Crystal  Symmetry  Case  Theory  Remark  Result
diyttrium carbide  No. 227  (001) facet, 12.8 Å film  HSE06  -  N(E) within ~0.2 eV of E_F 0.339 states/eV per atom
Ir2CoGe4  C2/m  (110) surface, 9.8 Å film  r²SCAN  -  N(E) within ~0.2 eV of E_F 0.575 states/eV per atom
Mg3Zr4  No. 139  (001) facet, 16.9 Å film  LDA  -  N(E) within ~0.2 eV of E_F 1.074 states/eV per atom
PdAu4Ag4  No. 139  (001) facet, 6.0 Å film  optPBE-vdW  doubtful: the k-mesh, or the interpolation on it, may be too coarse  N(E) within ~0.2 eV of E_F 0.326 states/eV per atom
Ni3Cu7  No. 12  (010) facet, 7.1 Å film  HSE06  -  N(E) within ~0.2 eV of E_F 0.274 states/eV per atom
CaBi2F8  -  (100) slab, about 8 Å thick (on the ordered crystal's own axes), with Br for the outermost F  LDA  -  N(E) within ~0.2 eV of E_F 0.284 states/eV per atom
ScZr7  No. 71  -  r²SCAN  -  N(E) within ~0.2 eV of E_F 0.656 states/eV per atom
HfVGe  No. 129  (100) facet, 14.6 Å film  rev-vdW-DF2  -  N(E) within ~0.2 eV of E_F 0.686 states/eV per atom
Y2CuGa  No. 225  (110) facet, 7.4 Å film  PBEsol  -  N(E) within ~0.2 eV of E_F 0.737 states/eV per atom
CaCuPtGe2  No. 119  -  OFR2  -  N(E) within ~0.2 eV of E_F 0.452 states/eV per atom
TiPdAu2  Pmmn  -  PBEsol  -  N(E) within ~0.2 eV of E_F 0.605 states/eV per atom
Ag2Cu7  Immm  (110) surface, 6.3 Å film  r²SCAN+SOC  doubtful  N(E) within ~0.2 eV of E_F 0.301 states/eV per atom
Sc3Sb2S  No. 164  (10-10) facet, 13.6 Å film  optB88-vdW  -  N(E) within ~0.2 eV of E_F 0.495 states/eV per atom
TaFeTe2  No. 156  freestanding sheet, 1 layer  PBEsol+SOC  -  N(E) within ~0.2 eV of E_F 0.576 states/eV per atom; largest local magnetic moment (spin contribution) 0.830 μ_B; maximum magnitude of the site-projected orbital moment 0.027 μ_B
LaPd2Au  Pmma  (001) surface, 6.8 Å film  HSE06  -  N(E) within ~0.2 eV of E_F 0.448 states/eV per atom
Ba6CaMg  No. 139  -  HSE12s  -  N(E) within ~0.2 eV of E_F 1.293 states/eV per atom
La3Pt2NiZnSn2  No. 38  (010) facet, 19.4 Å film  PBEsol  -  N(E) within ~0.2 eV of E_F 0.688 states/eV per atom
Y3Bi2S  P-3m1  (10-10) surface, 14.6 Å film  HSEsol  doubtful  N(E) within ~0.2 eV of E_F 0.330 states/eV per atom
Sc2SiSe  No. 63  (110) facet, 7.6 Å film  r²SCAN  -  N(E) within ~0.2 eV of E_F 0.750 states/eV per atom
Mg2LaZn4  No. 139  (100) facet, 6.9 Å film  PBEsol  doubtful  N(E) within ~0.2 eV of E_F 0.789 states/eV per atom
CaLaPdAu  No. 216  (110) facet, 7.6 Å film  rMS-RPBEl  -  N(E) within ~0.2 eV of E_F 0.727 states/eV per atom
Au4Cu5Zn  No. 12  (110) facet, 11.2 Å film  HSE06  -  N(E) within ~0.2 eV of E_F 0.251 states/eV per atom
Ga3Al2P3Sb2  R3m  -  LDA  -  N(E) within ~0.2 eV of E_F 0.032 states/eV per atom
Ti4Ta4W3  No. 12  (110) facet, 4.5 Å film  r²SCAN  -  N(E) within ~0.2 eV of E_F 1.303 states/eV per atom
Hf6AuAs2  No. 189  (10-10) facet, 19.3 Å film  rev-vdW-DF2  -  N(E) within ~0.2 eV of E_F 0.799 states/eV per atom
Sc5Co4Cu  No. 123  (101) facet, 12.0 Å film  HSE06  -  N(E) within ~0.2 eV of E_F 0.311 states/eV per atom
NbW2Mo  F-43m  (110) surface, 9.0 Å film  r²SCAN+SOC  doubtful  N(E) within ~0.2 eV of E_F 0.639 states/eV per atom
CaRuB  No. 129  (101) facet, 10.6 Å film  LDA  -  N(E) within ~0.2 eV of E_F 0.505 states/eV per atom
Ba2Ag  I4/mmm  -  PBEsol+D3(BJ)  -  N(E) within ~0.2 eV of E_F 1.057 states/eV per atom; mean Fermi velocity ⟨v_F⟩ 3.625 10⁵ m/s
TiTaMnIr  -  (110) slab, about 9 Å thick, with Pd for the outermost Ir  HSE06  -  N(E) within ~0.2 eV of E_F 0.376 states/eV per atom
SrScAs  No. 129  -  r²SCAN-L  -  N(E) within ~0.2 eV of E_F 0.821 states/eV per atom
LaIr2Ge2  No. 129  (100) facet, 8.5 Å film  optB88-vdW  -  N(E) within ~0.2 eV of E_F 0.502 states/eV per atom